Computed values

With r2SCAN+rVV10, we obtain for the reaction Hf(NMe2)4 → C8H23HfN4* + H* (by C-H scission; Hf(NMe2)4 = tetrakis(dimethylamido)hafnium) at a full inhibitor layer of diethyl disulfide (bound by Et2S2 → 2 C2H5S*; 2.5 per nm²), less one molecule per cell, on bare Ru(0001) (1.57 nm² cell) (remark: an unconfirmed saddle) a q_Bader of the reacting C atom at the transition state of 0.26 e and a q_Bader of the reacting H atom at the transition state of -0.10 e. With r2SCAN+rVV10, we obtain for the reaction C4H3S* + H2O → thiophene + OH* at a full inhibitor layer of thiophene (bound by thiophene → C4H3S* + ½ H2; 4.7 per nm²) on bare (111) face of copper (A = 1.48 nm² per cell) (remark: the reference surface relaxed to a lower form; the surface rearranged as it relaxed) a q_Bader of the reacting C atom at the transition state of -0.48 e, a q_Bader of the reacting S atom at the transition state of 0.17 e, a q_Bader of the reacting O atom at the transition state of -1.19 e and a q_Bader of the reacting H atom at the transition state of 0.49 e. Calculations on the reaction Ru(EtCp)2 → C14H17Ru* + H* (by C-H scission, on the surface's metal atoms; Ru(EtCp)2 = bis(ethylcyclopentadienyl)ruthenium) on uncovered cubic TaN(100) in a distorted form (A = 1.54 nm² per cell) with r2SCAN+rVV10 (remark: a structure isn't fully relaxed; the ideal slab's distortion is peculiar to this cell) yield a q_Bader of the reacting C atom at the transition state of -0.31 e and a q_Bader of the reacting H atom at the transition state of -0.07 e. Calculations on the reaction Hf(MeCp)2Me2 → C14H19Hf* + H* (by C-H scission; Hf(MeCp)2Me2 = dimethylbis(methylcyclopentadienyl)hafnium) at a full inhibitor layer of bis(dimethylamino)dimethylsilane (bound by SiMe2(NMe2)2 → SiC4H12N* + C2H6N*; 1.3 per nm²) on bare W(110) (1.48 nm² cell) with r2SCAN+rVV10 (remark: the inhibitors move aside, over an unknown barrier) yield a q_Bader of the reacting C atom at the transition state of -0.33 e and a q_Bader of the reacting H atom at the transition state of -0.13 e. With r2SCAN+rVV10, we obtain for the reaction MoO2(acac)2 → C10H13MoO6* + H* (by C-H scission, on the surface's metal atoms; MoO2(acac)2 = bis(acetylacetonato)dioxomolybdenum) on clean TiN(100) (A = 1.78 nm² per cell) (remark: crowded by its periodic images) a q_Bader of the reacting C atom at the transition state of -0.03 e and a q_Bader of the reacting H atom at the transition state of -0.30 e.